First-principles data

## pristine Ru(0001), surface Ru atom (bonded to 9 Ru, and to N of the adsorbate; 0.1 Å above the adsorbate-free surface's top heavy atom) beside intact adsorbed (3-aminopropyl)triethoxysilane, adsorption density 0.63 nm⁻²
r²SCAN+rVV10 results
shortest Ru–Ru bond: 2.61 Å
longest Ru-Ru bond distance: 2.75 Å
surface–adsorbate Ru–N bond length: 2.24 Å